First-principles data

## wurtzite AlN (P63mc), Ga on Al's site next to a vacancy of N, charge +2, spin 1/2, about Cs symmetry, nucleus: Al with 4 N at 1.87 to 1.92 Å, 6.35 Å from the atom with the most spin, mean of 2 alike
DD-PBE0 on HSE06 geometries results
remark: the sign means little, as η is near 1
quadrupole coupling eQVzz/h of ²⁷Al: 3.30 MHz

## α-Al2O3 (R-3c), Zn on Al's site next to interstitial Cu, charge +1, spin 1/2, about C1 symmetry, nucleus: Al with 6 O at 1.83 to 1.97 Å and 1 Cu at 2.28 Å, 2.28 Å from the atom with the most spin
r2SCAN on HSE06 geometries results
quadrupole coupling eQVzz/h of ²⁷Al: -2.04 MHz
net spin on the atom (in its Voronoi cell): -0.003 electrons

## HfSiO4 (I41/amd), Al on Si's site next to N on O's site, charge +1, spin 1/2, about C1 symmetry, nucleus: Al with 3 O at 1.69 to 1.71 Å and 1 N at 1.94 Å, part of the defect, 1.94 Å from the atom with the most spin
r2SCAN on HSE06 geometries results
remark: this charge is never the stable one
quadrupole coupling eQVzz/h of ²⁷Al: 12.8 MHz
net spin on the atom (in its Voronoi cell): -0.001 electrons

## rutile SnO2 (P42/mnm, no. 136), (Ga(Sn)–Al(Sn)) defect complex, charge -1, spin 1/2, about Cs symmetry, nucleus: Al with 6 O at 1.87 to 2.09 Å, part of the defect, 2.09 Å from the atom with the most spin
DD-PBE0 on HSE06 geometries results
quadrupole coupling eQVzz/h of ²⁷Al: -3.24 MHz
net spin on the atom (in its Voronoi cell): -0.007 electrons